rhombohedral CdMn<sub>2</sub>SnO<sub>6</sub> in R3, no. 146, lattice parameters set to ZnMn<sub>2</sub>SnO<sub>6</sub> values by r2SCAN => lowest optical phonon frequency at Γ (imaginary shown as negative) 127.7 cm^-1
Ag2PbSnS2Se2 in C2 by PET-MAD-S 1.6 (machine-learned potential) => lowest optical phonon frequency at Γ (imaginary shown as negative) 32.57 cm^-1
Al3PAsSb in Cm by PET-OMat-S+D3(BJ) (machine-learned potential) => lowest optical phonon frequency at Γ (imaginary shown as negative) 38.28 cm^-1
monoclinic Fr<sub>2</sub>Ga<sub>2</sub>P<sub>2</sub>O in C2/m, no. 12 by PBEsol => lowest optical phonon frequency at Γ (imaginary shown as negative) 39.41 cm^-1
orthorhombic Cd<sub>3</sub>Mg<sub>2</sub>Te<sub>5</sub> in Imm2, no. 44 by r2SCAN => lowest optical phonon frequency at Γ (imaginary shown as negative) 30.67 cm^-1, Tr(κ<sub>L</sub>)/3 at 300 K 4.355 W/mK, mean κ<sub>lat</sub> of the monoisotopic crystal at T = 300 K 4.429 W/mK
IrCu8 in I4/mmm, +1.5% uniaxial strain along [110] by r2SCAN => lowest optical phonon frequency at Γ (imaginary shown as negative) 123.0 cm^-1
monoclinic Zn<sub>2</sub>VO<sub>4</sub> in C2/m, no. 12 by MACE-MPA-0 (machine-learned potential) => lowest optical phonon frequency at Γ (imaginary shown as negative) 67.26 cm^-1
3R-tungsten disulfide in R3m, no. 160, +2.4% shear, axes [11-20] and [1-100] by PET-OMat-S+D3(BJ) (machine-learned potential) => lowest optical phonon frequency at Γ (imaginary shown as negative) 291.1 cm^-1